Task: estimate the HSE06 hybrid DFT result for the Ga2Cu2Te3Se (110) surface (No. 5) (top layer Se, then Ga, from the bulk band edges).
Answer: valence band maximum below the vacuum level 5.40 eV

Q: What does HSE06 hybrid DFT give for the (01-15) facet of hafnium ruthenium antimonide Hf2Ru3Sb2 (No. 160) (top layer Ru, then Hf and Ru, from the bulk band edges)?
A: The valence band maximum below the vacuum level is 3.82 eV.